Simulation summary

crystal, space group, system, method, result
orthorhombic MnO4S, "Pmn21, No. 31", at 300 K, r²SCAN+U, median mean free path of heat-carrying phonons 13 nm; median group velocity vg of the heat carriers 2.8 km/s; median τph (heat carriers) 4.7 ps
orthorhombic Ca3MgO4, "Pmmm, No. 47", holes, r²SCAN with spin–orbit coupling, thermopower at 600 K for a doping level of 1e+18 cm⁻³ 754 uV/K; thermopower at 600 K for a doping level of 1e+19 cm⁻³ 556 uV/K; thermopower at 600 K for a doping level of 1e+20 cm⁻³ 360 uV/K; thermopower at 600 K for a doping level of 1e+21 cm⁻³ 178 uV/K